Within HISS, a Vac<sub>Y</sub><sup>×</sup> center (11-fold site) in hexagonal Y<sub>6</sub>NiSb<sub>2</sub> (P-62m) (27-site supercell) (remark: doubtful) is found to have a M<sub>tot</sub> per cell of 9.791 μ_B.
A Va<sub>C</sub><sup>×</sup> center in rhombohedral NbV<sub>2</sub>C<sub>2</sub> (R-3m) (35-site supercell) was studied in r2SCAN+SOC, where its average DOS within approximately ±0.4 eV of the Fermi level equals 0.480 states/eV per atom.
Within PBEsol+SOC, the (001) face of monoclinic MnSbTe (P2<sub>1</sub>/c) (5.9 Å thin film) is found to have a surface energy γ of 0.46 J m⁻².
Within HSE06, the (101) surface of PtPd2Al (I4/mcm) (8.9 Å film) (remark: doubtful: it includes the strain energy of another functional's geometry) is found to have a surface energy γ of 1.54 J m⁻².
Within BLYP, a Pt<sub>Ni</sub> center (14-fold site) in hexagonal Ni<sub>2</sub>Ge (P6<sub>3</sub>/mmc) (site fraction 1/24) is found to have an average DOS within approximately ±0.4 eV of the Fermi level of 0.555 states/eV per atom.
Within PBEsol, cubic VIrCuGa (F-43m) (remark: without LO-TO splitting) is found to have a highest-frequency Γ mode without LO–TO splitting of 214 cm⁻¹.
Within PBEsol, tetragonal ordered Pt<sub>3</sub>Si<sub>0.25</sub>Ge<sub>0.75</sub> (P-42m) is found to have a maximum phonon frequency at Γ (simulation cell) of 359.3 cm⁻¹.
A (100)-oriented surface of TbAg2Si2 (I4/mmm) (t_film = 4.1 Å) was studied in PBEsol, where its average nearest-neighbour interatomic distance equals 2.536 Å, its slab thickness between the outermost nuclei equals 2.136 Å and its minimum nearest-neighbour distance equals 2.382 Å.
Within r²SCAN, MnFeAl (P4/nmm) (remark: doubtful: it relaxed to a cell whose proportions differ from the given one's by over 8%) is found to have a net spin moment of 1.43 μB per atom.
Within r2SCAN+D3(BJ), a P<sub>S</sub> center (site 5 of 6) in trigonal HfZrPtS<sub>6</sub> (P3m1) (site fraction 1/24) is found to have a M<sub>tot</sub> per cell of 1 μ_B and a highest spin moment of any atom of 0.273 μ_B.
orthorhombic V<sub>2</sub>Ru<sub>2</sub>Ga (Cmcm) was studied in r2SCAN+SOC, where its average DOS within approximately ±0.2 eV of the Fermi level equals 0.442 states/eV per atom.
A Pd<sub>Zr</sub> center in orthorhombic ZrTe<sub>5</sub> (Cmcm) (site fraction 1/6) was studied in r2SCAN+rVV10, where its substitution energy equals 3.97 eV.
Within r²SCAN, a Ta<sub>Zr</sub> center in rhombohedral Y<sub>5</sub>Zr<sub>3</sub>N<sub>8</sub> (R-3m) (site fraction 1/6) is found to have a substitution energy of 1.86 eV.
Within r²SCAN, the (001) face of monoclinic LuNbO<sub>4</sub> (C2/m) (20.2 Å thin film) is found to have a surface energy γ of 1.13 J m⁻².
Within r²SCAN, the (001) face of tetragonal Hf<sub>4</sub>NbN<sub>4</sub> (I4/m) (4.5 Å thin film) is found to have a surface energy γ of 1.83 J m⁻².
Within LDA, an Al<sub>Nb</sub> center in bcc Nb (site fraction 1/32) is found to have an average DOS within approximately ±0.4 eV of the Fermi level of 1.327 states/eV per atom.